Ru2Zn6Ge (No. 12) by DFT (r2SCAN) → interband ε2 (0.5 eV) 59, interband ε2 (0.75 eV) 40, interband ε2 (1 eV) 31, interband ε2 (1.25 eV) 21, interband ε2 (1.5 eV) 20, interband ε2 (2 eV) 18
Ti8Nb (No. 139) by DFT (r2SCAN) → interband ε2 (0.5 eV) 46, interband ε2 (0.75 eV) 34, interband ε2 (1 eV) 33, interband ε2 (1.25 eV) 35, interband ε2 (1.5 eV) 25, interband ε2 (2 eV) 18
Sr3Pd2Au2Sn4 (No. 71) by DFT (r2SCAN) → interband ε2 (3 eV) 6.5, interband ε2 (5 eV) 5.6
BaPdAgSn2 (No. 119) by DFT (r2SCAN) → interband ε2 (3 eV) 8.5, interband ε2 (5 eV) 7.0
GdTl (No. 123) by DFT (r2SCAN) → interband ε2 (3 eV) 13, interband ε2 (5 eV) 7.5
Mg4IrGa (I4/mcm) by DFT (r2SCAN) → interband ε2 (0.5 eV) 31, interband ε2 (0.75 eV) 37, interband ε2 (1 eV) 50, interband ε2 (1.25 eV) 29, interband ε2 (1.5 eV) 19, interband ε2 (2 eV) 17
Y4Ru3Pd (P4/mmm) by DFT (r2SCAN) → interband ε2 (0.5 eV) 47, interband ε2 (0.75 eV) 31, interband ε2 (1 eV) 29, interband ε2 (1.25 eV) 21, interband ε2 (1.5 eV) 17, interband ε2 (2 eV) 11
ScAg2Zn (No. 216) by DFT (r2SCAN) → interband ε2 (0.5 eV) 46, interband ε2 (0.75 eV) 35, interband ε2 (1 eV) 31, interband ε2 (1.25 eV) 20, interband ε2 (1.5 eV) 15, interband ε2 (2 eV) 7.8
Zr5Ti (P-62m) by DFT (r2SCAN) → interband ε2 (0.5 eV) 80, interband ε2 (0.75 eV) 58, interband ε2 (1 eV) 51, interband ε2 (1.25 eV) 42, interband ε2 (1.5 eV) 38, interband ε2 (2 eV) 28
Sr2AgHg (No. 38) by DFT (r2SCAN) → interband ε2 (0.5 eV) 72, interband ε2 (0.75 eV) 54, interband ε2 (1 eV) 33, interband ε2 (1.25 eV) 19, interband ε2 (1.5 eV) 13, interband ε2 (2 eV) 6.8
Ca2Mg5Ag5 (Pmmm) by DFT (r2SCAN) → interband ε2 (3 eV) 3.5, interband ε2 (5 eV) 3.4
Zr3Ir2Pd (No. 65) by DFT (r2SCAN) → interband ε2 (0.5 eV) 110, interband ε2 (0.75 eV) 64, interband ε2 (1 eV) 37, interband ε2 (1.25 eV) 25, interband ε2 (1.5 eV) 21, interband ε2 (2 eV) 13
BaAg3S3 (No. 176) by r2SCAN+rVV10 → interband ε2 (3 eV) 0.23, interband ε2 (5 eV) 8.7
Pt6Ga8Al (No. 148) by DFT (r2SCAN) → interband ε2 (3 eV) 15, interband ε2 (5 eV) 7.8
Ta2Nb2Tc (No. 139) by DFT (r2SCAN) → interband ε2 (3 eV) 22, interband ε2 (5 eV) 19
NaAgCu2Se2 (P-3m1) by DFT (r2SCAN) → interband ε2 (0.5 eV) 3.2, interband ε2 (0.75 eV) 2.5, interband ε2 (1 eV) 2.2, interband ε2 (1.25 eV) 2.3, interband ε2 (1.5 eV) 3.2, interband ε2 (2 eV) 2.6
Sc3PtGa2Al3 (No. 189) by DFT (r2SCAN) → interband ε2 (0.5 eV) 21, interband ε2 (0.75 eV) 40, interband ε2 (1 eV) 27, interband ε2 (1.25 eV) 25, interband ε2 (1.5 eV) 23, interband ε2 (2 eV) 26
ScPt7Si2 (No. 139) by DFT (r2SCAN) → interband ε2 (3 eV) 18, interband ε2 (5 eV) 9.1
ordered Rb0.5Na0.5In2 (No. 191) by DFT (r2SCAN) → interband ε2 (3 eV) 9.4, interband ε2 (5 eV) 3.1
LiHfSnS4 (No. 74) by DFT (r2SCAN) → interband ε2 (0.5 eV) 3.0, interband ε2 (0.75 eV) 0.64, interband ε2 (1 eV) 0.24, interband ε2 (1.25 eV) 0.14, interband ε2 (1.5 eV) 0.35, interband ε2 (2 eV) 4.9
YNi3Ga2 (No. 191) by DFT (r2SCAN) → interband ε2 (3 eV) 11, interband ε2 (5 eV) 7.7
YSc2Ga6 (No. 191) by DFT (r2SCAN) → interband ε2 (0.5 eV) 17, interband ε2 (0.75 eV) 27, interband ε2 (1 eV) 24, interband ε2 (1.25 eV) 22, interband ε2 (1.5 eV) 21, interband ε2 (2 eV) 21
Ca2MgPd2 (No. 15) by DFT (r2SCAN) → interband ε2 (3 eV) 6.1, interband ε2 (5 eV) 3.6
Ir2In3 (No. 164) by DFT (r2SCAN) → interband ε2 (3 eV) 8.2, interband ε2 (5 eV) 8.5